| Formula | Symmetry | Case | Theory | Remark | DOS near E_F (about ±0.4 eV) [states/eV per atom] |
|---|---|---|---|---|---|
| BaSrHgSn | P4/mmm | 1 + 1 superlattice | hybrid DFT (HSE06) | - | 0.441 |
| orthorhombic AlCrNbV | Ama2, No. 40 | - | DFT (r2SCAN) | doubtful: the average over energy may be far from the value at the Fermi level itself, and can even change the other way | 1.083 |